HF2⁻-induced splitting of GeF3-OGe(OH)3 (GeO2 model cluster) at its Ge–O bond under aqueous conditions, 3 further explicit waters, etchant at 1 mol/L, associative path by ωB97M-V/SMD//B3LYP-D4 (remark: this method missed its lab check; no saddle was found, so a constrained structure stands in for it) -> E_el(TS1) − E_el(separated reactants) for Ge–F bond formation with H transfer -52.3 kJ mol⁻¹
wet-etch reaction in which aqueous OH⁻ breaks the Ge-Ge bond of germanium modeled as a GeH2(GeH3)-GeH3 cluster, 3 further explicit waters, etchant at 1 mol/L, direct path with no adduct by ωB97M-V/SMD//B3LYP-D4 (remark: this method missed its lab check; the vibrations don't confirm a saddle) -> electronic energy of the first transition state relative to the separated reactants (Ge-O forms, Ge-Ge breaks and H transfer) 25.9 kJ/mol
oxidation by the HO2⁻ anion in water of the Ge-Si bond in a Ge(OSiH3)(SiH3)2-SiH3 cluster representing SiGe with a native oxide layer, 3 further explicit waters, etchant at 1 mol/L, multistep oxidation by ωB97M-V/SMD//B3LYP-D4 (remark: this method missed its lab check; no saddle was found, so a constrained structure stands in for it) -> electronic energy of the first transition state (Ge-O bond formation) relative to the separated reactants -32.2 kJ mol⁻¹
Si-O bond breaking by F⁻(aq) in SiO2 modeled as a SiF3-OSi(OH)3 cluster, 3 further explicit waters, etchant at 1 mol/L, associative path by ωB97M-V/SMD//B3LYP-D4 (remark: this method missed its lab check; no saddle was found, so a constrained structure stands in for it) -> electronic energy of the first transition state (Si-F bond formation) relative to the separated reactants -62.9 kJ mol⁻¹
aqueous reaction between NH3 and SiF3-F that breaks the Si–F bond, 3 further explicit waters, etchant at 1 mol/L, associative path by ωB97M-V/SMD//B3LYP-D4 (remark: this method missed its lab check; no saddle was found, so a constrained structure stands in for it) -> ΔE_el(separated reactants → TS1, Si–O formation + 2 H transfers) -16.1 kJ mol⁻¹
Si-Cl hydrolysis (aq., HF-assisted, Si(SiH3)3-Cl cluster for post-halogen-etch Si), 3 further explicit waters, etchant at 1 mol/L, associative path by ωB97M-V/SMD//B3LYP-D4 (remark: this method missed its lab check; the vibrations don't confirm a saddle) -> electronic energy of the first transition state (Si-O bond formation) relative to the separated reactants -25.1 kJ mol⁻¹
the aqueous cleavage of the Si-O bond of SiH-O at a corner of the cage Si4O6, whose other corners bear H (a cluster model of hydrogen silsesquioxane) by water, 3 further explicit waters, in pure water, associative path by ωB97M-V/SMD//B3LYP-D4 (remark: this method missed its lab check; no saddle was found, so a constrained structure stands in for it) -> electronic energy of the first transition state (Si-O bond formation) relative to the separated reactants -15.1 kJ mol⁻¹
the aqueous cleavage of the Ga-P bond of Ga(OH)2(H2O)-PH2 (a cluster model of GaP) by HCl, 3 further explicit waters, etchant at 1 mol/L, its parts already together, a path on which the metal first binds the new group by ωB97M-V/SMD//B3LYP-D4 (remark: this method missed its lab check; the vibrations don't confirm a saddle; includes the metal's uptake of water; the metal may hold too few waters) -> electronic energy of the first transition state (Ga-Cl bond formation) relative to the separated reactants -79.0 kJ mol⁻¹
the aqueous cleavage of the Zr-O bond of Zr(OH)2F-OZr(OH)3 (a cluster model of ZrO2) by H2O2 (keeping its O-O bond), 3 further explicit waters, etchant at 1 mol/L, a path on which the metal first binds the new group by ωB97M-V/SMD//B3LYP-D4 (remark: this method missed its lab check; no saddle was found, so a constrained structure stands in for it; includes the metal's uptake of water; the metal may hold too few waters; forms with a further bridge, which can be much lower, were left out) -> electronic energy of the first transition state (Zr-O bond formation) relative to the separated reactants -97.6 kJ mol⁻¹
aqueous cleavage of the Si-O bond of SiH2(SiH3)-OH (a cluster model of silicon) by F⁻, 3 further explicit waters, etchant at 1 mol/L, associative path by ωB97M-V/SMD//B3LYP-D4 (remark: this method missed its lab check; no saddle was found, so a constrained structure stands in for it) -> electronic energy of the first transition state (Si-F bond formation) relative to the separated reactants -17.3 kJ mol⁻¹, electronic energy of TS2 (Si-O bond cleavage and H transfer) relative to the separated reactants 31.7 kJ mol⁻¹
H3PO4-assisted hydrolysis of the Si–O bond in the silicon oxynitride cluster model SiF3-OSi(NH2)3 in aqueous solution, 3 further explicit waters, etchant at 1 mol/L, associative path by ωB97M-V/SMD//B3LYP-D4 (remark: this method missed its lab check; no saddle was found, so a constrained structure stands in for it) -> electronic energy of the first transition state (Si-O bond formation) relative to the separated reactants -62.1 kJ mol⁻¹